* Sc$_{2}$SiTe (space group No. 166): Boltzmann equation in r²SCAN (remark: without scattering by electrons; metallic, and in good metals electrons carry most of the heat; the lattice part leaves out scattering by electrons, so may be too high) electronic thermal conductivity at 300 K from the Wiedemann–Franz law (r2SCAN) 34.00 W/m-K, lattice thermal conductivity anisotropy ratio κ$_{max}$/κ$_{min}$ at 300 K (BTE, r2SCAN) 1.03, κ$_{lat}$ along the lowest-conductivity axis (T = 300 K, r²SCAN) 8.75 W/m-K, Tr(κ$_{L}$)/3 at 300 K from DFT (r2SCAN) and the Boltzmann transport equation 8.94 W/m-K
* Ge$_{3}$Ni$_{2}$O$_{8}$ (space group No. 12): r²SCAN+U (remark: without scattering by spins) r2SCAN+U phonon thermal conductivity in the a direction at 300 K from Boltzmann transport theory 13.71 W/m-K, lattice contribution to the thermal conductivity along b at 300 K (Peierls–Boltzmann equation, r2SCAN with a Hubbard U correction) 19.01 W/m-K, κ$_{ph}$ ∥ c (300 K, BTE, r2SCAN with Hubbard U) 22.60 W/m-K, largest principal value of the r2SCAN+U BTE lattice thermal conductivity tensor at 300 K 22.99 W/m-K, average κ$_{L}$ at 300 K without isotope scattering (r2SCAN+U, phonon BTE) 18.94 W/m-K
* tin sesquioxide (Sn$_{2}$O$_{3}$) (space group No. 148), temperature: 300: HSE06+D3 HSE06-BTE average κ$_{lat}$ at 300 K with no isotope scattering 19.42 W/m-K, proportion of heat-carrying phonon scattering due to 4-phonon interactions at 300 K (Peierls-Boltzmann equation, HSE06 hybrid functional) 3.0 %, phonon MFP at 50% of cumulative κ$_{L}$ at 300 K from the HSE06 Boltzmann transport equation 176.8 nm
* RhZn$_{4}$(121) slab (space group No. 87): DFT-r2SCAN workfunction 4.64 eV
* Fe6Ti4O15 (space group P-1): r²SCAN+U modulus of elasticity in shear 71 GPa, E 189 GPa
* imiterite (Ag$_{2}$HgS$_{2}$) (space group No. 14), (011) facet: r²SCAN+rVV10 surface energy γ 0.48 J/m²
* zinc-blende indium nitride(331) slab: DFT-r2SCAN surface energy γ 1.83 J/m²
* Cu$_{2}$S$_{3}$SiTeZn (space group No. 8): r²SCAN+rVV10 largest longitudinal-mode acousto-optic figure of merit 5.27 10⁻¹⁵ s³/kg, largest Brillouin scattering figure of merit n⁷p²/ρv 407.4 10⁻⁹ m² s/kg, pressure derivative of the average refractive index (dn/dP) 1.13 10⁻³ per GPa, stress-optical constant C$_{max}$ 33.7 per TPa
* potassium plumbate (K$_{2}$PbO$_{3}$) (space group No. 193): DFT-r2SCAN total magnetic moment per atom 0.00 μB/atom
* As$_{3}$In$_{4}$Se(111) slab (space group No. 121): r²SCAN+rVV10 surface energy γ 0.49 J/m²
* Au3SnAs7 (space group P21/m): DFT-r2SCAN calculated density 8.14 g/cc, E$_{hull}$ (compound itself excluded from the hull) 1 meV atom⁻¹, crystal binding energy relative to isolated atoms 3.08 eV per atom, electronic DOS g(E$_{F}$) 0.10 per eV per atom
* As$_{4}$BeCdSn$_{2}$(100) slab (space group No. 82): DFT-r2SCAN surface energy γ 0.81 J/m²